Simulation summary

crystal, space group, functional, result
V5Ga5Al2, C2/m, DFT (r2SCAN), principal component of the electric field gradient at the aluminum site 2.80 ×10²¹ V/m²; electric field gradient asymmetry η at the aluminum nucleus 0.96; magnitude of the Al quadrupole coupling constant 9.91 MHz; highest-frequency Al NQR line 2.64 MHz
C24H22K2O12P4, P-1, r2SCAN+rVV10, principal component of the electric field gradient at the potassium site -1.96 ×10²¹ V/m²; electric field gradient asymmetry η at the potassium nucleus 0.91; magnitude of the K quadrupole coupling constant 2.86 MHz; highest-frequency K NQR line 1.62 MHz
germanium diselenide (GeSe2), Ibam, r2SCAN+rVV10, principal component of the electric field gradient at the germanium site 1.42 ×10²¹ V/m²; electric field gradient asymmetry η at the germanium nucleus 0.43; magnitude of the Ge quadrupole coupling constant 6.74 MHz; highest-frequency Ge NQR line 1.11 MHz; principal component of the electric field gradient at the selenium site -40.7 ×10²¹ V/m²; electric field gradient asymmetry η at the selenium nucleus 0.45
Co2MnAl, P4/mmm, DFT (r2SCAN), principal component of the electric field gradient at the cobalt site -1.98 ×10²¹ V/m²; electric field gradient asymmetry η at the cobalt nucleus 0.26; magnitude of the Co quadrupole coupling constant 20.1 MHz; highest-frequency Co NQR line 4.28 MHz; principal component of the electric field gradient at the manganese site -0.56 ×10²¹ V/m²; electric field gradient asymmetry η at the manganese nucleus 0.00